Computed values

compound & space group & method & wire-grid polarizer extinction ratio at 248 nm [dB] & wire-grid polarizer transmittance at 248 nm [%] \\
\hline
CuV₂O₆ & P1̄ & Meep, on r²SCAN+U with the gap of HSE06 & 22.4 & 46 \\